Ca2Mg(NO3)6·12H2O (R-3, #148) was studied in r2SCAN+rVV10, where its E_form equals -1.1 eV atom⁻¹. BaNi(SeO3)2 (Pnma, #62) was studied in r2SCAN+U, where its E_form equals -1.6 eV atom⁻¹. the lanthanum gallium selenide LaGaSe2 (Pm, #6) was studied in r2SCAN+rVV10, where its E_form equals -1.6 eV atom⁻¹. C9H14CuF3O3S (P-1, #2) was studied in r2SCAN+rVV10, where its E_form equals -0.5 eV atom⁻¹. Within r2SCAN, the titanium iron silicide Ti3Fe8Si (R3m, #160) is found to have an E_form of -0.2 eV atom⁻¹. Within r2SCAN, Pd2Pt3Ga2 intermetallic (C2/m, #12) is found to have an E_form of -0.5 eV atom⁻¹. Within r2SCAN, Y3Cu2Ag4 intermetallic (C2/m, #12) is found to have an E_form of -0.2 eV atom⁻¹. CaY2Ag (P4mm) was studied in r2SCAN, where its E_form equals -0.1 eV atom⁻¹. Ti3Rh2Cu intermetallic (P4/mmm, #123) was studied in r2SCAN, where its E_form equals -0.6 eV atom⁻¹. Within r2SCAN+U+rVV10, the francium cobalt bromide Fr3CoBr5 (I4/mcm, #140) is found to have an E_form of -1.6 eV atom⁻¹. Within r2SCAN, Sc3RhGa2AlSn2 (Amm2) is found to have an E_form of -0.7 eV atom⁻¹. the yttrium magnesium sulfide Y4MgS2 (Cmcm, #63) was studied in r2SCAN+rVV10, where its E_form equals -1.3 eV atom⁻¹. Within r2SCAN, Sc4Pd2Ga5 intermetallic (P2/m, #10) is found to have an E_form of -0.7 eV atom⁻¹. Y6AgAl2 intermetallic (Immm, #71) was studied in r2SCAN, where its E_form equals -0.3 eV atom⁻¹. Ca3La4 intermetallic (I4/mmm, #139) was studied in r2SCAN, where its E_form equals 0.0 eV atom⁻¹. Ag7Ge (Fm-3m) was studied in r2SCAN, where its E_form equals 0.1 eV atom⁻¹.